amorphous SiO2 with 4.1 OH per nm², bis(2,4-dimethylpentadienyl)ruthenium adsorbed on a full inhibitor layer of (dimethylamino)trimethylsilane (bound by SiMe3(NMe2) + H* → SiC3H9* + C2H7N; 2.8 per nm²), less one molecule per cell,, 1.45 nm² cell by transition-state theory on ωB97M-V//r2SCAN+rVV10 (remark: not checked against measurements; one patch of a glass that a learned potential made; the slab has a lower form; with estimated vibrations) → Arrhenius activation energy of molecular desorption (250 °C) 0.74 eV, log10 of the rate constant of molecular desorption in s⁻¹ (150 °C) 10.1, log10 of the rate constant of molecular desorption in s⁻¹ (250 °C) 11.8, log10 of the rate constant of molecular desorption in s⁻¹ (350 °C) 12.9
bare tungsten(110), TaCl5 adsorbed on a full inhibitor layer of (dimethylamino)trimethylsilane (bound by SiMe3(NMe2) → SiC5H14N* + ½ H2; 2.0 per nm²), less one molecule per cell,, 1.48 nm² cell by transition-state theory on rev-vdW-DF2//r2SCAN+rVV10 (remark: not checked against measurements; with estimated vibrations) → Arrhenius activation energy of molecular desorption (400 °C) 4.51 eV, log10 of the rate constant of molecular desorption in s⁻¹ (250 °C) -25.7, log10 of the rate constant of molecular desorption in s⁻¹ (400 °C) -15.9, log10 of the rate constant of molecular desorption in s⁻¹ (550 °C) -9.8
a-Si$_3$N$_4$ surface bearing 4.3 NH$_2$ groups and 4.3 NH groups per nm², tricarbonyl(2,3-dimethylbutadiene)ruthenium adsorbed on a full inhibitor layer of butanal (bound by butanal → C4H8O*; 0.9 per nm²), 1.16 nm² cell by transition-state theory on rev-vdW-DF2//r2SCAN+rVV10 (remark: not checked against measurements; one patch of a glass that a learned potential made; the slab has a lower form; with estimated vibrations) → Arrhenius activation energy of molecular desorption (250 °C) 0.58 eV, log10 of the rate constant of molecular desorption in s⁻¹ (150 °C) 11.5, log10 of the rate constant of molecular desorption in s⁻¹ (250 °C) 12.8
bare ruthenium(0001), NH3 adsorbed on a full inhibitor layer of aniline (bound by aniline → C6H6N* + ½ H2; 1.9 per nm²), 1.57 nm² cell by transition-state theory on r2SCAN+rVV10 (remark: this method missed its lab check on layers' densities and losses) → Arrhenius activation energy of molecular desorption (250 °C) 0.86 eV, log10 of the prefactor of molecular desorption in s⁻¹ (250 °C) 17.0, log10 of the rate constant of molecular desorption in s⁻¹ (150 °C) 6.7, log10 of the rate constant of molecular desorption in s⁻¹ (250 °C) 8.7, log10 of the rate constant of molecular desorption in s⁻¹ (350 °C) 10.0, log10 of the rate constant of molecular desorption in s⁻¹ (450 °C) 10.9